Computed values

Compound, Case, Theory, Remark, Nuclear quadrupole coupling constant C_Q of ¹⁷O [MHz]
low-density amorphous InGaZnO4 (5.53 g/cm³), "O atom (bonded to 1 In, 1 Ga and 2 Zn; 3.00 Å from the defect) at interstitial H (charge -1; as H on metal; nearest metals Ga at 1.5 Å, Ga at 2.5 Å, Ga at 2.6 Å, Zn at 3.2 Å and Ga at 3.4 Å)", LAK on r2SCAN geometries, such values missed their lab check; a learned potential made the glass; usually not the lowest form at this charge; includes a lasting rearrangement of the glass, -2.61